First-principles data

* tetragonal Pt₅Fe (110) surface (space group P4/mmm), thickness t = 7.7 Å: MACE-MPA-0 (machine-learned potential) surface energy 2.07 J/m2
* monoclinic Sn₄Cu₂Ni (010) surface (space group C2/m), thickness t = 4.1 Å: r²SCAN+rVV10 surface energy 1.01 J/m2